DFT results

gaseous [Sc(SiH3)3]2 by PBE0-D3(BJ) -> min. d(Sc-Si) (central atom–ligand) 2.723 Å, max. Sc-Si bond length (central atom to ligand) 2.824 Å, IAO charge on the central Sc 0.95 e, Bader charge of the central Sc atom 1.65 e, internuclear distance between the central atoms 2.905 Å